Calculated properties

According to PBE, Cd₂Hg₂S₃Se [#156] (-1% biaxial strain in the (10-10) plane) has a lowest optical phonon at the zone centre (negative if imaginary) of 22.35 cm⁻¹.
At the PBE level, InGaAl₂P₄ [#6] shows a volume of 22.1 Å³/atom.